## Ba2TiSnO6 in Fm-3m, temperature: 600, bands: hse06, doping: 21
Boltzmann transport at a constant relaxation time (r²SCAN's bands fitted to HSE06's, with spin-orbit coupling) results
S (n-type, 10²¹ cm⁻³, 600 K, constant τ): -192 μV/K
m*_cond (n-type, n = 10²¹ cm⁻³, T = 600 K): 1.81 m₀
Nv*K* (n-type, n = 10²¹ cm⁻³, T = 600 K): 3.9
maximum n-type power factor at 600 K (τ = 10 fs): 57.1 μW/(cm K²)
maximum n-type power factor along the best axis at 600 K (τ = 10 fs): 57.1 μW/(cm K²)
ratio of the maximum n-type power factor along the best axis to the worst-axis power factor at the same carrier concentration and 600 K: 1.0

## orthorhombic CaCu3Zn2 intermetallic in Cmmm
r²SCAN, from the optical spectrum results
intraband plasma frequency: 7.15 eV

## Ba3CdIn2 in P-3m1, wavelength: 633, thickness: 10
PBE, from the optical spectrum results
intraband plasma frequency: 3.54 eV

## orthorhombic sodium lithium silver telluride (Na2LiAgTe2) in Ibam
r²SCAN+rVV10 results
net spin moment: 0.0 μB/atom

## tetragonal cadmium zirconium chloride (Cd2ZrCl5) in I4/m
r²SCAN+D4, for the best-conducting or the mean polarisation results
interband onset energy (interband ε₂ = 1, best-conducting or average polarisation): 3.85 eV
Epl of the lowest plasmon mode (best-conducting or average polarization): 1.92 eV

## tetragonal ZrNbTc intermetallic in I4mm
phonons alone in r²SCAN, at 300 K results
r2SCAN electron mean free path at 300 K: 9.0 nm

## LiAlO2 in P4/nmm
r2SCAN meta-GGA results
ΔEf: -2.8 eV/atom
experiment: LiAlO2 (γ, P41212): formation enthalpy = -1188.7 kJ/mol (298.15 K, solution calorimetry)

## tetragonal lithium copper aluminum arsenide (Li2CuAlAs2) in P-4m2, gap: HSE06, wavelength: 589, thickness: 500
r²SCAN with independent particles and HSE06's gap, where absorption reaches 1 per μm results
remark: by direct transitions alone, 0.20 eV above the indirect gap
photon energy at which the absorption coefficient reaches 1 μm⁻¹: 1.44 eV